Crystal; Symmetry; Method; Remark; E_form [eV/atom]
Sc2SeTe2; R-3m; PET-OMAD-S (machine-learned potential); doubtful: it includes the strain energy of another functional's geometry; -1.36
Ag3Na5O4; I4/mmm, tetragonal; MACE-MPA-0 (machine-learned potential); -; -0.93
BaPb2Sn3O9; P4/mmm, tetragonal; DFT (LDA); -; -2.05
SrHgBi; P63/mmc; LAK; doubtful: it includes the strain energy of another functional's geometry; -0.38
B2NAs; R3m, rhombohedral; PET-OMat-S (machine-learned potential); -; 0.13
Pb3C2Ge; Cm, monoclinic; DFT-PBEsol; -; 1.17
CaTa2O6; Fm-3m, cubic; DFT-PBE; -; -2.89
Sn2PbSi; P3m1, trigonal; PET-MAD-S 1.6 (machine-learned potential); -; 0.22
LiNiSn2; P-3m1; DFT-PBE; -; -0.24
HfTaCSi; R3m; PET-OMat-S (machine-learned potential); -; -0.58
Sr4AlTaO8; C2/m, monoclinic; vdW-DF-cx; doubtful: it includes the strain energy of another functional's geometry; -3.31
SrVAs2; P21/c, monoclinic; WC; doubtful: it includes the strain energy of another functional's geometry; -0.57